We ran r²SCANh on rhombohedral AlAsGaP (R3m, #160) and found that its theoretical E_gap is 2.2 eV.

When zinc-blende GaSb (F-43m) is calculated with r²SCAN+rVV10, the enthalpy of formation is -0.2 eV atom⁻¹. Experimentally, GaSb (F-43m) has a formation enthalpy of -41.7 kJ/mol, or -0.216 eV/atom (ZnS type, 298 K).

We ran r²SCAN+U on monoclinic B₁₆Co₇O₃₂Zn (C2, #5) and found that its modulus of rigidity (G) is 99 GPa and its modulus of elasticity in tension is 254 GPa.

When monoclinic HfO₆Si₂ (C2/c, #15) is calculated with r²SCAN, the mass density is 4.66 g/cm^3, the energy relative to competing phases is 78 meV/atom and the cohesive energy (E_coh) is 6.87 eV atom⁻¹.

When cubic Ba₆O₈Zr (Fm3̄m, #225) is calculated with r²SCAN, the net magnetic moment μ is 0.0 μB/atom.

When hexagonal N₄ZnZr₆ (P6₃/mmc, #194) is calculated with r²SCAN, the mass density is 6.88 g/cm^3, the energy relative to competing phases is 104 meV/atom, the cohesive energy (E_coh) is 6.40 eV atom⁻¹ and the DOS(EF) is 0.59 per eV per atom.

When rhombohedral Co₂NiV (R3̄m, #166) is calculated with r²SCAN, the mass density is 8.69 g/cm^3, the energy relative to competing phases is 14 meV/atom, the cohesive energy (E_coh) is 4.81 eV atom⁻¹ and the DOS(EF) is 0.61 per eV per atom.

We ran r²SCAN on orthorhombic InSZr₃ (Cmcm, #63) and found that its average volume per atom is 21 Å³ per atom.